Calculated properties

a hydrogen-like model (on r²SCAN's band mass) predicts that a native zinc interstitial in ZnGeO$_3$ ilmenite (remark: a hydrogen-like estimate) has a depth of the donor charge transition level from the CBM of 0.02 eV and a depth of the deepest CTL from the closest band edge of 0.07 eV. r²SCAN, against HSE06's band edges gives an iridium substitutional on tin in SnBeAsP (Cc, #9) a depth of the donor charge transition level from the CBM of 1.02 eV, an acceptor level above the VBM of 0.94 eV and a depth of the deepest CTL from the closest band edge of 0.46 eV.